1. BaCa2F6(010) surface (Immm, No. 71), 5.8 Å film: GGA-PBE valence band maximum below the vacuum level 7.1 eV
2. Ag4O4W(001) surface (I4/mmm, No. 139), 7.3 Å film: GGA-PBE valence band maximum below the vacuum level 5.1 eV
3. O5TaV(010) surface (P2_1/m, No. 11), 5.6 Å film: r2SCAN+rVV10 valence band maximum below the vacuum level 7.2 eV
4. wurtzite zinc monosulfide(10-10) surface (P6_3mc, No. 186), 6.6 Å film: r²SCAN valence band maximum below the vacuum level 6.2 eV [measured: ZnS (phase not stated): ionisation energy 7.6 eV]
5. alpha-GeTe (R3m), (11-20) surface, 6.3 Å film: PW91 valence band maximum below the vacuum level 5.0 eV
6. platinum ditelluride, P substituting for Te in a sheet, 7.14% P: HSE (remark: doubtful) valence band maximum below the vacuum level 4.9 eV
7. GaInS2Te(010) surface (Imm2, No. 44), 15.0 Å film: GGA-PBEsol valence band maximum below the vacuum level 5.2 eV
8. aluminium nitride(10-10) surface, 8.1 Å film: HSE06@PBE valence band maximum below the vacuum level 6.6 eV [measured: AlN (P63mc): ionisation energy 9.5 eV (air-exposed epitaxial film, unchanged after sputter and anneal, synchrotron ARUPS)]
9. h-BN-type magnesium monoxide(10-10) surface, 9.1 Å film: LDA valence band maximum below the vacuum level 5.6 eV [measured: MgO (Fm-3m): ionisation energy 9.1 eV (UPS)]
10. ordered SnSe0.5S1.5, 2D sheet: HSE valence band maximum below the vacuum level 7.1 eV
11. Al5AsSb4 (R3m), (11-20) surface, 8.6 Å film: PBE+D3(BJ) valence band maximum below the vacuum level 4.8 eV
12. AsIn3NP(11-20) surface (P3m1, No. 156), 8.0 Å film: GGA-PBEsol valence band maximum below the vacuum level 5.1 eV
13. high-temperature clinoenstatite (MgSiO3) (C2/c), (001) surface, 9.9 Å film: GGA-PBE valence band maximum below the vacuum level 6.2 eV
14. ordered Mg0.5Zn0.5Se(11-20) surface (P3m1, No. 156), 6.2 Å film: PBE0@PBE valence band maximum below the vacuum level 7.0 eV
15. AlCInO(11-20) surface (P3m1, No. 156), 8.7 Å film: GGA-PBEsol valence band maximum below the vacuum level 4.9 eV
16. bismuth orthotantalate(110) surface (I4_1/amd, No. 141), 5.3 Å film: HSE06@PBE valence band maximum below the vacuum level 8.5 eV
17. SnGeSe4 (P2/m), sheet, 2 layers: r2SCAN+rVV10 valence band maximum below the vacuum level 6.1 eV
18. MoS5SeW2, 2D sheet: HSE (remark: doubtful) valence band maximum below the vacuum level 5.9 eV
19. BiSbTe3 (R3m, No. 160), 2D sheet, 3 layers: HSE06@PBE (remark: doubtful) valence band maximum below the vacuum level 4.9 eV
20. tetragonal silicon(IV) sulfide(110) surface (I-42d, No. 122), 12.0 Å film: HSE06@PBE valence band maximum below the vacuum level 7.5 eV
21. hafnium(IV) oxide, (001)-oriented slab, about 13 Å thick: HSE06@PBE valence band maximum below the vacuum level 7.1 eV
22. Al2As2GaP(11-20) surface (P3m1, No. 156), 7.9 Å film: PBEsol+D3(BJ) valence band maximum below the vacuum level 5.4 eV
23. Ga5PAs2Sb2 (R3m), (11-20) surface, 4.1 Å film: GGA-PBEsol valence band maximum below the vacuum level 5.1 eV
24. Al3AsP2(100) surface (Imm2, No. 44), 5.8 Å film: LDA valence band maximum below the vacuum level 5.7 eV